[r2SCAN+D3(BJ)] alpha-tetrathiafulvalene (C6H4S4), external pressure of 1 GPa (remark: doubtful): electron effective mass m* = 1.21 m_0
[DFT (r2SCAN)] Ba3Y4O9 (No. 146), (10-10)-plane biaxial strain: +2%: electron effective mass m* = 0.62 m_0
[r2SCAN+rVV10] Ca2MnSbO6 (No. 12), [001]–[010] shear strain: +1.2% (remark: not the ground state): electron effective mass m* = 1.12 m_0
[rev-vdW-DF2] SnPt2Se6 (No. 12) (remark: doubtful: the gap is so narrow that the bands may be inverted): electron effective mass m* = 0.38 m_0
[DFT (PBEsol)] AlGaO3 (C2/c), on the lattice of ScGaO3: electron effective mass m* = 0.24 m_0
[DFT (r2SCAN)] 3R-CuGaO2, [1-100]–[0001] shear strain: +3.38%: electron effective mass m* = 0.48 m_0
[GLLB-SC] Pb2MgSe3 (Immm), +3% biaxial strain in the (001) plane: electron effective mass m* = 0.22 m_0
[hybrid DFT (HSE06)] Zn2Si2P3Sb (No. 5), keeping the Zn2Si2As3Sb lattice: electron effective mass m* = 0.20 m_0
[hybrid DFT (HSE06)] KYHfTiO6 (No. 216): electron effective mass m* = 0.51 m_0
[r2SCAN+D4] As2SSe2 (No. 12), external pressure of 1 GPa: electron effective mass m* = 0.16 m_0
[MS-B86bl] Al4As3Sb (No. 160): electron effective mass m* = 0.33 m_0
[DFT (r2SCAN)] Ca2GaNbO6 (No. 87) (remark: doubtful): electron effective mass m* = 2.19 m_0
[DFT (PBEsol)] Mg3Hg2SeTe4 (R3m), on the lattice of Cd3Hg2SeTe4: electron effective mass m* = 0.05 m_0
[DFT (r2SCAN)] Sr2Ca2MgCdP4 (No. 8): electron effective mass m* = 0.38 m_0
[N12-SX] AgBiTe2 (I-42d): electron effective mass m* = 0.73 m_0
[SG4] Al7P4Sb3 (R3): electron effective mass m* = 0.30 m_0
[HLE17] K2TlPO4 (No. 44): electron effective mass m* = 1.13 m_0
[r2SCAN+D3(BJ)] C6Cl8O4 (No. 2) (remark: doubtful): electron effective mass m* = 6.16 m_0
[DFT (PBEsol)] Cd2SbPO6 (Cmcm), on the lattice of Mg2SbPO6: electron effective mass m* = 0.68 m_0
[DFT (PBEsol)] BiOI, 2D form: electron effective mass m* = 0.18 m_0
[DFT (r2SCAN)] tetragonal AgGaS2, (110)-plane biaxial strain: +1.6%: electron effective mass m* = 0.17 m_0
[r2SCAN+D3(BJ)] C12H8AuN5O3 (No. 5), (001)-plane biaxial strain: +1.5%, cell clamped out of plane: electron effective mass m* = 3.45 m_0
[DFT (LDA)] HCl (Pnma), at 3 GPa: electron effective mass m* = 0.59 m_0
[DFT (PBEsol)] PbMg4S3Se2 (Imm2): electron effective mass m* = 1.09 m_0
[DFT (PBEsol)] K2Au2HfTe4 (C222) (remark: doubtful): electron effective mass m* = 0.39 m_0
[r2SCAN+D3(BJ)] CsGeO6Cl (No. 149), uniaxially strained by -1.6% along [11-20]: electron effective mass m* = 0.72 m_0
[DFT (r2SCAN)] SrLa2SnO6 (No. 148): electron effective mass m* = 0.52 m_0
[DFT (PBEsol)] tetragonal SrSnO3, (001)-plane biaxial strain: -3%: electron effective mass m* = 0.31 m_0
[TASK] C18H16S2 (No. 14), external pressure of 3 GPa: electron effective mass m* = 2.47 m_0
[mBJ] Sn2LaTaO6 (No. 148): electron effective mass m* = 2.27 m_0
[r2SCAN+rVV10] Li2Si3O7 (Pbcm), +0.8% uniaxial strain along [100]: electron effective mass m* = 0.54 m_0
[DFT (PBEsol)] InSc4N5 (No. 166): electron effective mass m* = 0.36 m_0